Computed values

| formula | symmetry | case | theory | remark | formation energy [eV] |
|---|---|---|---|---|---|
| rhombohedral WTaS<sub>4</sub> | R3m, rhombohedral | neutral Ta vacancy defect (VTa), pure-element reservoirs, 24-atom supercell | HSE06+D3(BJ) | doubtful: it includes the strain energy of another functional's geometry | 6.57 |
| rhombohedral InAu<sub>2</sub>Ba | R-3m, rhombohedral | neutral Au vacancy defect (VAu), pure-element reservoirs, 32-atom supercell | r²SCAN | - | 0.74 |
| rhombohedral ZrLa<sub>6</sub>O<sub>12</sub> | R-3, rhombohedral | neutral O vacancy defect (VO) (next to 1 Zr), pure-element reservoirs, 38-atom supercell | r²SCAN+rVV10 | - | -0.30 |
| Mg4AuCu | I422 | neutral Mg-on-Cu antisite, 48-atom cell, from the pure elements | LDA | doubtful: it includes the strain energy of another functional's geometry | 0.40 |
| SrRh6Ge3Si | P-6m2 | neutral Rh vacancy (5-fold site), 33-atom cell, from the pure elements | r²SCAN | - | 2.09 |
| SnSi7 | P21/m | neutral F interstitial, 32-atom cell, Si-rich | TM | doubtful: it includes the strain energy of another functional's geometry | -2.56 |
| Ba2PdCuP2 | P-6m2 | neutral O interstitial, 24-atom cell, from the pure elements | N12 | doubtful: it includes the strain energy of another functional's geometry | -3.02 |
| Pt3In | C2/m | neutral H interstitial, 32-atom cell, In-rich | r²SCAN | - | 0.40 |